orthorhombic Mg₅Pd₂Sc (#71) by r²SCAN → shortest Mg–Pd distance 2.70 Å, shortest Mg–Mg bond length 2.88 Å, shortest Sc–Pd distance 2.89 Å
monoclinic Cl₅Cs₂FU (#8) by r2SCAN+U → shortest U–F distance 2.08 Å, shortest U–Cl distance 2.61 Å, shortest Cs–F distance 3.24 Å, shortest Cs–Cl distance 3.57 Å
triclinic C₁₈H₃₀Ag₆N₄O₁₈S₂ (#2) by r2SCAN+rVV10 → shortest O–H distance 0.97 Å, shortest N–H distance 1.02 Å, shortest C–H distance 1.08 Å, shortest C–O distance 1.24 Å, shortest C–C bond length 1.37 Å, shortest O–S distance 1.46 Å
monoclinic Cl₅FrU (#12) by r2SCAN+U → shortest U–Cl distance 2.58 Å, shortest Fr–Cl distance 3.73 Å